{"compound": "PuTl5Te4", "space_group": "C2/m, no. 12", "method": "r²SCAN+rVV10", "electron effective mass m* [m₀]": 0.38}
{"compound": "InSiTe3", "space_group": "P-31m, no. 162", "method": "r²SCAN+rVV10", "electron effective mass m* [m₀]": 0.35}
{"compound": "WSr2N3", "space_group": "P-1, no. 2", "method": "DFT-r2SCAN", "electron effective mass m* [m₀]": 0.78}
{"compound": "ZrHfSeS5", "space_group": "Pm, no. 6", "method": "r²SCAN+rVV10", "electron effective mass m* [m₀]": 0.56}